DFT results

Crystal & System & Method & Remark & Result \\
\hline
Mo(cht)(CO)$_{2}$*-decorated amorphous Ta$_{2}$O$_{5}$ (4.7 OH per nm²), made by Mo(cht)(CO)$_{3}$ → Mo(cht)(CO)$_{2}$* + CO & H2 adsorbed, 1.27 nm² cell & r²SCAN+rVV10 & one patch of a glass that a learned potential made; the slab has a lower form & shortest H–Ta distance between the molecule and the surface (H in the molecule, Ta in the surface) 2.62 Å; Bader charge of the adsorbate 0.01 e \\
bare cubic TaN(100), distorted & tetrakis(dimethylamido)hafnium adsorbed on a full inhibitor layer of 3-hexyne (bound by hexyne → C6H9* + ½ H2; 3.2 per nm²), less one molecule per cell,, 1.54 nm² cell & r²SCAN+rVV10 & the ideal slab's distortion is peculiar to this cell & shortest H–Ta distance between the molecule and the surface (H in the molecule, Ta in the surface) 2.28 Å; vertical position of the precursor's Hf atom relative to the topmost non-hydrogen atom of the unperturbed layer, positive above 0.8 Å; Bader charge of the adsorbate 0.04 e \\